Crystal; Case; Method; Result
solid Al(C11H24N3)3 (C11H24N3 has SMILES CCN(CC)C(=NC(C)C)[N-]C(C)C); molecular crystal, space group C2/c, 2 formula units per primitive cell, hypothetical packing copied from the In analogue; rev-vdW-DF2; "mean Al-N bond length 2.036 Å; shortest intermolecular H-H contact 2.17 Å; shortest intermolecular C-H contact 2.79 Å; shortest intermolecular C-C contact 3.68 Å"
solid Al(C17H32N3)(Me)2 (C17H32N3 has SMILES CCN(CC)C(=NC1CCCCC1)[N-]C1CCCCC1); molecular crystal in the C2/c structure, primitive cell of 2 formula units; rev-vdW-DF2; "mean Al-N bond length 1.939 Å; mean Al-C bond length 1.980 Å; shortest intermolecular H-H contact 2.19 Å; shortest intermolecular C-C contact 3.49 Å; shortest intermolecular C-H contact 2.92 Å"
solid Al(C14H28NSi3)(Et)2 (C14H28NSi3 has SMILES C[Si](C)(C)[C-]([Si](C)(C)C)[Si](C)(C)c1ccccn1); molecular crystal in the P-1 structure, primitive cell of 2 formula units; rev-vdW-DF2; "mean Al-N bond length 2.012 Å; mean Al-C bond length 2.022 Å; shortest intermolecular C-H contact 2.69 Å; shortest intermolecular H-H contact 2.19 Å; shortest intermolecular C-C contact 3.60 Å"
solid Al(C14H22N5)(Me)2 (C14H22N5 has SMILES Cc1cc(C)n(CC[N-]CCn2nc(C)cc2C)n1); molecular crystal, space group P21/c, 4 formula units per primitive cell; rev-vdW-DF2; "mean Al-N bond length 1.930 Å; mean Al-C bond length 1.988 Å; shortest intermolecular N-H contact 2.45 Å; shortest intermolecular C-H contact 2.71 Å; shortest intermolecular H-H contact 2.19 Å"
solid Al(C17H30N3)(Me)2 (C17H30N3 has SMILES C1CCC(N=C([N-]C2CCCCC2)N2CCCC2)CC1); molecular crystal, space group Pbcn, 4 formula units per primitive cell; rev-vdW-DF2; "mean Al-N bond length 1.945 Å; mean Al-C bond length 1.987 Å; shortest intermolecular H-H contact 1.96 Å; shortest intermolecular N-H contact 2.70 Å; shortest intermolecular C-H contact 2.84 Å; shortest intermolecular Al-C contact 4.27 Å"